crystal, space group, method, remark, formation energy per atom [eV atom⁻¹]
Ga3Al2BAs6, C2, WC, doubtful: it includes the strain energy of another functional's geometry, -0.24